Task: estimate the GGA-PBEsol result for a neutral Te-on-Ag antisite in Cs5AgO2Te in P4/mmm (36-atom cell).
Answer: net μ_spin per cell 1 Bohr magnetons and highest spin magnetic moment among all atomic sites 0.190 Bohr magnetons

Q: What does r²SCAN give for Zn substituting for Ag (next to 3 Ag, 12 Au and 1 Sr) in SrAu8Ag3 in Cm (1 in 9)?
A: The electronic density of states near the Fermi level (within about 0.4 eV) is 0.248 states/eV per atom.

Q: What does HSE give for a (001) film of Au5Zn2Ga2 (about 10 Å thick (on the ordered crystal's own axes), with Ag for the outermost Au)?
A: The electronic density of states near the Fermi level (within about 0.2 eV) is 0.190 states/eV per atom.

Task: estimate the PET-OMat-S (machine-learned potential) result for MgCd2SSe2 in Immm (remark: without LO-TO splitting).
Answer: ω_max(Γ) 213 cm^-1

Q: What does HSE give for Ga_Ge in LiNbO3-type ZnGeO3 (sublattice concentration 1/8)?
A: The calculated gap between the highest occupied and lowest unoccupied levels is 0.000 eV.

Task: estimate the HSE result for the (10-10) facet of Li2BaMg2Si2 in No. 166 (slab thickness = 5.2 Å).
Answer: electronic density of states near the Fermi level (within about 0.2 eV) 0.262 states/eV per atom

Task: estimate the vdW-DF-C09 result for Mo4Pd3Pt5 in No. 5 (remark: doubtful: it includes the strain energy of another functional's geometry).
Answer: MoPt2–MoPd2 mixing energy (Immm endmembers as reference) -17.70 meV/atom

Q: What does HSE give for La2Y2Zn3Ga in No. 160?
A: The volume is 25.2 A^3/atom.

Q: What does GGA-PBEsol give for the (101) facet of Mo4BSi in No. 124 (slab thickness = 7.4 Å)?
A: The electronic density of states near the Fermi level (within about 0.2 eV) is 0.685 states/eV per atom.

Q: What does HSE give for Co_Mn in BaMnRhP2 in No. 119 (sublattice concentration 1/5)?
A: The electronic density of states near the Fermi level (within about 0.4 eV) is 0.281 states/eV per atom.

Q: What does PET-MAD-S 1.6 (machine-learned potential) give for the (100) facet of Au3Ag in No. 139 (slab thickness = 6.1 Å)?
A: The γ_surf is 1.04 J m-2.

Q: What does Hartree-Fock give for Rb_i^0 in RbScTe2 in No. 194 (simulation box of 32 atoms) (remark: doubtful: the k-mesh, or the interpolation on it, may be too coarse)?
A: The net μ_spin per cell is 0.000 Bohr magnetons and the highest spin magnetic moment among all atomic sites is 0.000 Bohr magnetons.

Task: estimate the r²SCAN result for the (100) facet of Co8Pt3 in No. 12 (slab thickness = 11.7 Å).
Answer: magnetic moment 1.54 μ_B/atom

Q: What does LDA give for Pd_Zn^0 in Ca2Pd3Zn in No. 166 (24-atom cell, chemical potentials of the pure elements) (remark: doubtful: it includes the strain energy of another functional's geometry)?
A: The formation energy is 0.12 eV.

Task: estimate the optB88-vdW result for Ru_Mg^0 in MgRu2Ge2 in No. 127 (30-atom cell, chemical potentials of the pure elements) (remark: doubtful: it includes the strain energy of another functional's geometry).
Answer: formation energy 0.17 eV

Q: What does mBEEF give for Zn_Cu in NbPtCu4 in No. 216 (sublattice concentration 1/16)?
A: The electronic density of states near the Fermi level (within about 0.4 eV) is 0.441 states/eV per atom.